First-principles data

MACE-MPA-0 (machine-learned potential) gives Mg2SeSO2 (R3m) (2 + 2 superlattice) a formation energy of -1.35 eV/atom. DFT-LDA predicts that Hf4CN (I-4m2) has a formation energy of -1.11 eV/atom.